We ran transition-state theory on rev-vdW-DF2//r2SCAN+rVV10 on the reaction O-H* + Y(MeCp)3 → O-Y(MeCp)2* + MeCpH (Y(MeCp)3 = tris(methylcyclopentadienyl)yttrium) at a full inhibitor layer of (dimethylamino)trimethylsilane (bound by SiMe3(NMe2) + H* → SiC3H9* + C2H7N; 2.5 per nm²) on amorphous HfO2 with 6.7 OH per nm² (1.19 nm² cell, gas at 10 Pa) (remark: not checked against measurements; a surface atom is drawn up, over an unknown barrier; one patch of a glass that a learned potential made; with estimated vibrations) and found that its Arrhenius activation energy for desorption of the gaseous product at 250 °C is 0.57 eV and its common logarithm of k<sub>des</sub> in s⁻¹ for the volatile product at 250 °C is 11.6.
We ran transition-state theory on rev-vdW-DF2//r2SCAN+rVV10 on the reaction MoF5* + H2 → MoHF4* + HF on Cu<sub>2</sub>O(100) with 5.6 bridging OH per nm² (a model of copper's native oxide), carrying the product of O-H* + MoF<sub>6</sub> → O-MoF<sub>5</sub>* + HF (10 Pa gas pressure, 1.43 nm² cell) (remark: not checked against measurements; other bonds change too; the precursor's own reaction is doubtful) and found that its Arrhenius activation energy for desorption of the gaseous product at 250 °C is 0.70 eV and its common logarithm of k<sub>des</sub> in s⁻¹ for the volatile product at 250 °C is 8.8.
We ran transition-state theory on optB88-vdW//r2SCAN+rVV10 on the reaction C4H3S* + H2O → thiophene + OH* at a full inhibitor layer of thiophene (bound by thiophene → C4H3S* + ½ H2; 4.7 per nm²) on clean copper (111) surface (10 Pa gas pressure, 1.48 nm² cell) (remark: r2SCAN+rVV10 missed its lab check on layers' densities and losses; the reference surface relaxed to a lower form; the surface rearranged as it relaxed) and found that its Arrhenius activation energy for desorption of the gaseous product at 250 °C is 0.59 eV and its common logarithm of k<sub>des</sub> in s⁻¹ for the volatile product at 250 °C is 10.1.
When the reaction [C4H9O3P]H* + HfCl4 → [C4H9O3P]HfCl3* + HCl at a full inhibitor layer of butylphosphonic acid (bound by BuPO3H2 → PC4H10O3* + H*; 2.8 per nm²) on wurtzite CoO(0001) with 5.7 bridging OH per nm² (a model of cobalt's native oxide) (1.40 nm² cell, gas at 10 Pa) is calculated with transition-state theory on HSE06-D3(BJ)//r2SCAN+rVV10 (remark: not checked against measurements; a chelated product may be lower; the rate leaves out the wait in a deeper state, so may be far too fast; with estimated vibrations), the Arrhenius activation energy for desorption of the gaseous product at 250 °C is 0.42 eV and the common logarithm of k<sub>des</sub> in s⁻¹ for the volatile product at 250 °C is 11.9.
We ran transition-state theory on rev-vdW-DF2//r2SCAN+rVV10 on the reaction Ru(dmbd)(CO)3 → Ru(dmbd)(CO)2* + CO (Ru(dmbd)(CO)3 = tricarbonyl(2,3-dimethylbutadiene)ruthenium) on TiN(111), with a full layer of NH in the places of the next N (0.93 nm² cell, gas at 10 Pa) (remark: not checked against measurements; a product has no bond to the surface, and might desorb) and found that its Arrhenius activation energy for desorption of the gaseous product at 250 °C is 0.11 eV and its common logarithm of k<sub>des</sub> in s⁻¹ for the volatile product at 250 °C is 12.8.
When the reaction O-H* + Mo(MeCp)(CO)2(NO) → O-Mo(CO)2(NO)* + MeCpH (Mo(MeCp)(CO)2(NO) = dicarbonyl(methylcyclopentadienyl)(nitrosyl)molybdenum) at a full inhibitor layer of bis(dimethylamino)dimethylsilane (bound by SiMe2(NMe2)2 + H* → SiC4H12N* + C2H7N; 2.1 per nm²), less one molecule per cell, on amorphous SiO2 with 4.1 OH per nm² (1.45 nm² cell, gas at 10 Pa) is calculated with transition-state theory on HSE06-D3(BJ)//r2SCAN+rVV10 (remark: not checked against measurements; one patch of a glass that a learned potential made; the reference layer relaxed to a lower form; the slab has a lower form; with estimated vibrations), the Arrhenius activation energy for desorption of the gaseous product at 250 °C is 0.98 eV and the common logarithm of k<sub>des</sub> in s⁻¹ for the volatile product at 250 °C is 8.2.
When the reaction MoCl3(μ-O)* + H2 → MoHCl2(μ-O)* + HCl on Si(100)-(2×1), with one H on each dimer atom, carrying the product of MoOCl4 → MoOCl3* + Cl* (opening one of the surface's Si-Si bonds) (10 Pa gas pressure, 1.18 nm² cell) is calculated with transition-state theory on rev-vdW-DF2//r2SCAN+rVV10 (remark: not checked against measurements; other bonds change too; the precursor's own reaction is doubtful), the Arrhenius activation energy for desorption of the gaseous product at 250 °C is 0.24 eV and the common logarithm of k<sub>des</sub> in s⁻¹ for the volatile product at 250 °C is 12.3.
We ran transition-state theory on r2SCAN+rVV10 on the reaction [C6H6N]* + Hf(NMe2)4 → NMe2* + [C6H6N]Hf(NMe2)3 (Hf(NMe2)4 = tetrakis(dimethylamido)hafnium) at a full inhibitor layer of aniline (bound by aniline + OH* → C6H6N* + H2O; 4.9 per nm²), less one molecule per cell, on hydroxylated wurtzite ZnO(0001), with 5.6 bridging OH per nm² (1.44 nm² cell, gas at 10 Pa) (remark: not checked against measurements; a surface atom is drawn up, over an unknown barrier; in the adsorbed product the ligand only bridges to the surface; other bonds change too; the polar slab has an unscreened field; with estimated vibrations) and found that its Arrhenius activation energy for desorption of the gaseous product at 250 °C is 1.74 eV, its lg(A/s⁻¹), desorption of the gaseous product, T = 250 °C is 23.3 and its common logarithm of k<sub>des</sub> in s⁻¹ for the volatile product at 250 °C is 6.5.
When the reaction C4H9S* + H2 → BuSH + H* at a full inhibitor layer of butanethiol (bound by BuSH → C4H9S* + ½ H2; 6.1 per nm²) on clean tungsten (110) surface (10 Pa gas pressure, 1.48 nm² cell) is calculated with transition-state theory on rev-vdW-DF2//r2SCAN+rVV10 (remark: r2SCAN+rVV10 missed its lab check on layers' densities and losses), the Arrhenius activation energy for desorption of the gaseous product at 250 °C is 1.30 eV and the common logarithm of k<sub>des</sub> in s⁻¹ for the volatile product at 250 °C is 5.9.
When the reaction C8H17S* + H2 → OctSH + H* at a full inhibitor layer of 1-octanethiol (bound by OctSH → C8H17S* + ½ H2; 5.7 per nm²) on clean ruthenium (0001) surface (10 Pa gas pressure, 1.57 nm² cell) is calculated with transition-state theory on r2SCAN+rVV10 (remark: this method missed its lab check on layers' densities and losses), the Arrhenius activation energy for desorption of the gaseous product at 250 °C is 2.22 eV, the lg(A/s⁻¹), desorption of the gaseous product, T = 250 °C is 20.0 and the common logarithm of k<sub>des</sub> in s⁻¹ for the volatile product at 250 °C is -1.3.
When the reaction CH3O3S* + H2 → MeSO3H + H* at a full inhibitor layer of methanesulfonic acid (bound by MeSO3H → CH3SO3* + ½ H2; 5.9 per nm²) on bare Mo(110) (1.54 nm² cell, gas at 10 Pa) is calculated with transition-state theory on rev-vdW-DF2//r2SCAN+rVV10 (remark: r2SCAN+rVV10 missed its lab check on layers' densities and losses; with estimated vibrations), the Arrhenius activation energy for desorption of the gaseous product at 250 °C is 1.02 eV and the common logarithm of k<sub>des</sub> in s⁻¹ for the volatile product at 250 °C is 7.8.
We ran transition-state theory on rev-vdW-DF2//r2SCAN+rVV10 on the reaction N-H* + Co(iPr-amd)2 → N-Co(iPr-amd)* + HiPr-amd (Co(iPr-amd)2 = bis(N,N'-diisopropylacetamidinato)cobalt) on a-Si<sub>3</sub>N<sub>4</sub> slab terminated by NH<sub>2</sub> (4.3 nm⁻²) and NH (4.3 nm⁻²) (10 Pa gas pressure, 2.33 nm² cell) (remark: not checked against measurements; its edge-sharing tetrahedra may be unusually reactive; one patch of a glass that a learned potential made; the slab has a lower form) and found that its Arrhenius activation energy for desorption of the gaseous product at 250 °C is 0.84 eV and its common logarithm of k<sub>des</sub> in s⁻¹ for the volatile product at 250 °C is 11.2.
We ran transition-state theory on r2SCAN+rVV10 on the reaction C2H5O* → C2H4 + OH* at a full inhibitor layer of ethanol (bound by EtOH → C2H5O* + H*; 5.1 per nm²) on bare C54-TiSi2(001) (1.57 nm² cell) (remark: this method missed its lab check on layers' densities and losses; the slab has a lower form) and found that its Arrhenius activation energy for desorption of the gaseous product at 250 °C is 0.31 eV, its lg(A/s⁻¹), desorption of the gaseous product, T = 250 °C is 15.1 and its common logarithm of k<sub>des</sub> in s⁻¹ for the volatile product at 250 °C is 12.1.
When the reaction Ru(chd)(CO)2* + H2 → Ru(chd)(CO)2(H2) (which leaves the surface) on amorphous Al2O3 with 7.2 OH per nm², carrying the product of Ru(chd)(CO)3 → Ru(chd)(CO)2* + CO (1.11 nm² cell, gas at 10 Pa) is calculated with transition-state theory on rev-vdW-DF2//r2SCAN+rVV10 (remark: not checked against measurements; one patch of a glass that a learned potential made; the slab has a lower form), the Arrhenius activation energy for desorption of the gaseous product at 250 °C is 0.56 eV and the common logarithm of k<sub>des</sub> in s⁻¹ for the volatile product at 250 °C is 12.0.
When the reaction O-H* + Hf(NMe2)4 → O-Hf(NMe2)3* + HNMe2 (Hf(NMe2)4 = tetrakis(dimethylamido)hafnium) at a full inhibitor layer of bis(dimethylamino)dimethylsilane (bound by SiMe2(NMe2)2 + H* → SiC4H12N* + C2H7N; 2.0 per nm²) on amorphous MoO<sub>3</sub> with an OH density of 4.1 nm⁻², as a model of native Mo oxide (10 Pa gas pressure, 1.46 nm² cell) is calculated with transition-state theory on HSE06-D3(BJ)//r2SCAN+rVV10 (remark: not checked against measurements; one patch of a glass that a learned potential made; with estimated vibrations), the Arrhenius activation energy for desorption of the gaseous product at 250 °C is 0.72 eV and the common logarithm of k<sub>des</sub> in s⁻¹ for the volatile product at 250 °C is 11.8.
When the reaction [C6H6N]* + HfCl4 → Cl* + [C6H6N]HfCl3 at a full inhibitor layer of aniline (bound by aniline + OH* → C6H6N* + H2O; 3.3 per nm²) on La<sub>2</sub>O<sub>3</sub>(0001) (hexagonal, hydroxylated, 10.0 OH/nm²) (10 Pa gas pressure, 1.20 nm² cell) is calculated with transition-state theory on rev-vdW-DF2//r2SCAN+rVV10 (remark: not checked against measurements; in the adsorbed product the ligand only bridges to the surface; other bonds change too; the slab has a lower form; the surface has many forms, and lower ones may exist; with estimated vibrations), the Arrhenius activation energy for desorption of the gaseous product at 250 °C is 1.01 eV and the common logarithm of k<sub>des</sub> in s⁻¹ for the volatile product at 250 °C is 11.0.
When the reaction O-H* + MoF6 → O-MoF5* + HF on hydroxylated rutile SnO<sub>2</sub>(110) (4.7 terminal and 4.7 bridging OH per nm²) (10 Pa gas pressure, 1.29 nm² cell) is calculated with transition-state theory on ωB97M-V//r2SCAN+rVV10 (remark: not checked against measurements; other bonds change too; sensitive to the slab's thickness), the Arrhenius activation energy for desorption of the gaseous product at 250 °C is 0.65 eV and the common logarithm of k<sub>des</sub> in s⁻¹ for the volatile product at 250 °C is 9.1.
When the reaction Ru(cymene)(chd) → Ru(cymene)* + chd (Ru(cymene)(chd) = (1,3-cyclohexadiene)(p-cymene)ruthenium) on hydroxylated m-ZrO<sub>2</sub>(-111), bridging OH coverage 4.5 nm⁻² (10 Pa gas pressure, 1.33 nm² cell) is calculated with transition-state theory on optB88-vdW//r2SCAN+rVV10 (remark: not checked against measurements; other bonds change too), the Arrhenius activation energy for desorption of the gaseous product at 250 °C is 0.65 eV and the common logarithm of k<sub>des</sub> in s⁻¹ for the volatile product at 250 °C is 10.0.
We ran transition-state theory on rev-vdW-DF2//r2SCAN+rVV10 on the reaction Ru(C6H6)(chd·H)* + H2 → RuH(C6H6)* + chd·H2 on amorphous TiO<sub>2</sub> with 4.1 OH per nm² after the reaction O-H* + Ru(C<sub>6</sub>H<sub>6</sub>)(chd) → O-Ru(C<sub>6</sub>H<sub>6</sub>)(chd·H)* (10 Pa gas pressure, 1.46 nm² cell) (remark: not checked against measurements; one patch of a glass that a learned potential made) and found that its Arrhenius activation energy for desorption of the gaseous product at 250 °C is 0.45 eV and its common logarithm of k<sub>des</sub> in s⁻¹ for the volatile product at 250 °C is 12.2.
We ran transition-state theory on optB88-vdW//r2SCAN+rVV10 on the reaction N-H* + MoO2Cl2 → N-MoO2Cl* + HCl on θ-TaN(0001) terminated by a full layer of NH at the next N sites (10 Pa gas pressure, 0.89 nm² cell) (remark: not checked against measurements; a structure isn't fully relaxed; its electronic state is in doubt; with estimated vibrations) and found that its Arrhenius activation energy for desorption of the gaseous product at 250 °C is 0.28 eV and its common logarithm of k<sub>des</sub> in s⁻¹ for the volatile product at 250 °C is 12.4.
We ran transition-state theory on optB88-vdW//r2SCAN+rVV10 on the reaction C4H7O* + H2O → butanal + OH* at a full inhibitor layer of butanal (bound by butanal → C4H7O* + ½ H2; 5.4 per nm²) on clean platinum (111) surface (10 Pa gas pressure, 1.67 nm² cell) (remark: r2SCAN+rVV10 missed its lab check on layers' densities and losses; other bonds change too) and found that its Arrhenius activation energy for desorption of the gaseous product at 250 °C is 0.96 eV and its common logarithm of k<sub>des</sub> in s⁻¹ for the volatile product at 250 °C is 8.4.
We ran transition-state theory on ωB97M-V//r2SCAN+rVV10 on the reaction O-H* + Hf(MeCp)2Me(OMe) → O-Hf(MeCp)2(OMe)* + CH4 (Hf(MeCp)2Me(OMe) = methoxo(methyl)bis(methylcyclopentadienyl)hafnium) on 4H-SiC(0001) surface with one OH group bonded to each topmost Si (10 Pa gas pressure, 0.98 nm² cell) (remark: not checked against measurements; on the hexagonally stacked one of this polytype's two terraces) and found that its Arrhenius activation energy for desorption of the gaseous product at 250 °C is 0.10 eV and its common logarithm of k<sub>des</sub> in s⁻¹ for the volatile product at 250 °C is 12.5.